{"compound": "θ-TaN", "space_group": "P-6m2", "system": "(11-20) surface, 13.2 Å film", "experiment": "bulk TaN (ε, hexagonal B35): band gap 0 eV (a metal, no gap)", "method": "r²SCAN", "theoretical band gap [eV]": 0.0}
{"compound": "Si2CGe", "space_group": "P3m1", "system": "B substituting for C, 1 in 9", "method": "RPBE", "remark": "doubtful: it includes the strain energy of another functional's geometry", "substitution energy [eV]": -1.6}
{"compound": "Co2NiFe", "space_group": "P4/mmm", "method": "PET-OMat-S (machine-learned potential)", "shear modulus (Hill average) [GPa]": 82.59, "Young's modulus (Hill average) [GPa]": 213.8, "highest zone-centre vibration of the computed cell [cm⁻¹]": 274.8, "energy of mixing from Ni3Fe and Co3Fe in the Pm-3m structure [meV/atom]": -5.088, "Poisson's ratio (Hill average)": 0.294, "longitudinal speed of sound in a polycrystal [km/s]": 5.689}
{"compound": "ordered Sc0.5Al0.5N", "space_group": "Pmn21", "method": "PBEsol", "volume [Å³/atom]": 12}
{"compound": "MgMnZn2Cl8", "system": "2D form", "method": "PBE", "largest spin moment on one atom [μB]": 4.361}
{"compound": "B20 RuSi", "system": "(001) face, 9.5 Å thick film", "method": "RPBE", "remark": "doubtful: it includes the strain energy of another functional's geometry", "surface energy [J/m2]": 2.0}
{"compound": "Nb2MoWSe8", "system": "2D form", "method": "rSCAN", "remark": "doubtful: it includes the strain energy of another functional's geometry", "energy of mixing from NbWSe4 and NbMoSe4 as such sheets [meV/atom]": -1.829}
{"compound": "beta-brass (CuZn)", "method": "PBEsol", "density of states within about 0.4 eV of the Fermi level [states/eV per atom]": 0.242}
{"compound": "B5N3As2", "space_group": "R3m", "method": "PBEsol", "energy of formation [eV/atom]": -0.1}
{"compound": "SrCd2As2", "space_group": "P-3m1", "system": "(10-11) face, 6.8 Å thick film", "method": "HSE06@PBE", "electron affinity [eV]": 2.8}
{"compound": "TiW2", "space_group": "C2/m", "method": "PET-MAD-S 1.6 (machine-learned potential)", "energy of formation [eV/atom]": -0.1}
{"compound": "layered LiCoO2", "system": "(11-20) face, 8.5 Å thick film", "experiment": "LiCoO2 (R-3m): work function 4.36 eV (p-type)", "method": "PBEsol", "work function [eV]": 4.4}
{"compound": "MoSeTe", "system": "neutral selenium-on-molybdenum antisite defect (Se_Mo) in a sheet, 36 atoms/cell", "method": "PBE", "height between the outermost atoms [Å]": 3.695, "mean outward shift of the defect site's first shell of neighbours [Å]": 0.156, "largest shift of a host atom [Å]": 0.343}
{"compound": "WC-type MoN", "system": "(11-20) face, 8.5 Å thick film", "method": "PBEsol", "surface energy [J/m2]": 2.2}
{"compound": "Al2AsBi", "space_group": "P3m1", "system": "neutral vacant aluminum site (Va_Al) (next to 1 As and 3 Bi), 36-atom supercell, elemental reference states", "method": "r²SCAN", "remark": "doubtful: it includes the strain energy of another functional's geometry", "defect formation energy [eV]": 1.5}
{"compound": "dhcp K", "space_group": "P63/mmc", "system": "(10-10) face, 4.1 Å thick film", "experiment": "K (Im-3m): work function 2.2 eV (photoelectric)", "method": "PBE", "work function [eV]": 2.3}